Compound & Space group & Method & Result \\
\hline
KNa2PO4 & Pna21 & GGA-PBEsol & minimum principal strain per unit electric field along the polar axis -6.1 pC/N; max. thickness-shear k² 14.4 %; largest thin-film transverse piezoelectric coefficient e31,f 0.52 C/m2; largest ratio of the squared effective piezoelectric coefficient e31,f to the absolute permittivity 3.9 GPa \\
trigonal NaLi5Zn3S6 & P31m & r2SCAN meta-GGA & minimum principal strain per unit electric field along the polar axis 0.0 pC/N; largest shear piezoelectric strain constant 54.8 pC/N; max. thickness-shear k² 24.4 % \\
rhombohedral barium metaniobate & R3m & r2SCAN meta-GGA & minimum principal strain per unit electric field along the polar axis 5.0 pC/N; max. thickness-shear k² 92.5 % \\
rhombohedral Rb6BaSnNb6O21 & R3 & GGA-PBEsol & minimum principal strain per unit electric field along the polar axis 7.8 pC/N; max. thickness-shear k² 81.2 %; largest thin-film transverse piezoelectric coefficient e31,f 13.54 C/m2; largest ratio of the squared effective piezoelectric coefficient e31,f to the absolute permittivity 104.6 GPa \\